YbSnF$_6$ [R$\bar{3}$, #148] by r²SCAN => sizes of spin moments (with spin-orbit coupling, Yb) 0.17 μB
MnPa$_2$MoO$_8$ [I$\bar{4}$m2, #119] by r2SCAN+U => sizes of spin moments (with spin-orbit coupling, Mn) 4.38 μB, sizes of spin moments (with spin-orbit coupling, Mo) 1.31 μB, net spin moment (with spin-orbit coupling) 3.00 μB per formula unit
SrAcOsO$_6$ [P$\bar{3}$1c, #163] by r²SCAN => sizes of spin moments (with spin-orbit coupling, Os) 0.42 μB, net spin moment (with spin-orbit coupling) 0.92 μB per formula unit
CuCdSnO4 [Imma] by r²SCAN => sizes of spin moments (with spin-orbit coupling, Cu) 0.67 μB
BaCuPu$_2$N$_4$ [Cmcm, #63] by r²SCAN => sizes of spin moments (with spin-orbit coupling, Cu) 0.18 μB, sizes of spin moments (with spin-orbit coupling, Pu) 3.27 μB, sizes of spin moments (with spin-orbit coupling, N) 0.21 μB, net spin moment (with spin-orbit coupling) 6.70 μB per formula unit
K$_2$NiSnO$_4$ [C2, #5] by r2SCAN+U => sizes of spin moments (with spin-orbit coupling, Ni) 1.65 μB, net spin moment (with spin-orbit coupling) 2.00 μB per formula unit
KHgRu$_2$O$_8$ [P$\bar{1}$, #2] by r²SCAN => sizes of spin moments (with spin-orbit coupling, Ru) 0.41 μB
Na$_2$CeSnI$_8$ [P2/m, #10] by r2SCAN+rVV10 => sizes of spin moments (with spin-orbit coupling, Ce) 0.79 μB, net spin moment (with spin-orbit coupling) 0.76 μB per formula unit
FrMnGaF$_6$ [Imma, #74] by r2SCAN+U => sizes of spin moments (with spin-orbit coupling, Mn) 4.22 μB
TlVSbCl$_6$ [P312, #149] by r2SCAN+U+rVV10 => sizes of spin moments (with spin-orbit coupling, V) 2.49 μB
FePdPtAg [P4mm, #99] by r²SCAN => sizes of spin moments (with spin-orbit coupling, Fe) 3.42 μB, sizes of spin moments (with spin-orbit coupling, Pd) 0.29 μB, sizes of spin moments (with spin-orbit coupling, Pt) 0.35 μB, net spin moment (with spin-orbit coupling) 3.95 μB per formula unit
CaIrBO5 [P-1] by r²SCAN => sizes of spin moments (with spin-orbit coupling, Ir) 0.44 μB
NiAuSe$_2$ [R$\bar{3}$m, #166] by r²SCAN => sizes of spin moments (with spin-orbit coupling, Ni) 0.81 μB
Sc2HfSi2 [P4/mbm] by r²SCAN => sizes of spin moments (with spin-orbit coupling, Hf) 0.16 μB, net spin moment (with spin-orbit coupling) 0.63 μB per formula unit
Sr$_2$ScWO$_6$ [R$\bar{3}$, #148] by r2SCAN+U => sizes of spin moments (with spin-orbit coupling, W) 0.40 μB
ZrCo$_2$Pt [P4/mmm, #123] by r²SCAN => sizes of spin moments (with spin-orbit coupling, Zr) 0.30 μB, sizes of spin moments (with spin-orbit coupling, Co) 1.32 μB, net spin moment (with spin-orbit coupling) 1.82 μB per formula unit
KCrSnS$_4$ [Pm, #6] by r²SCAN => sizes of spin moments (with spin-orbit coupling, Cr) 2.78 μB
KLiHg$_2$F$_8$ [P$\bar{1}$, #2] by r²SCAN => sizes of spin moments (with spin-orbit coupling, Hg) 0.32 μB, sizes of spin moments (with spin-orbit coupling, F) 0.16 μB
Ce$_2$IrIn$_8$ [P4/mmm, #123] by r²SCAN => sizes of spin moments (with spin-orbit coupling, Ce) 0.94 μB
Tl$_2$GaVCl$_6$ [P$\bar{1}$, #2] by r2SCAN+U+rVV10 => sizes of spin moments (with spin-orbit coupling, V) 1.76 μB
Na2PbUCl8 [P2/m] by r2SCAN+U => sizes of spin moments (with spin-orbit coupling, U) 1.75 μB, net spin moment (with spin-orbit coupling) 1.89 μB per formula unit
NaPu3Cl8 [R-3m] by r2SCAN+rVV10 => sizes of spin moments (with spin-orbit coupling, Pu) 5.15 μB, net spin moment (with spin-orbit coupling) 16.60 μB per formula unit
GdHIBr [P63mc] by r2SCAN+rVV10 => sizes of spin moments (with spin-orbit coupling, Gd) 6.85 μB
RaMnI$_4$ [I4$_1$/amd, #141] by r2SCAN+U+rVV10 => sizes of spin moments (with spin-orbit coupling, Mn) 4.50 μB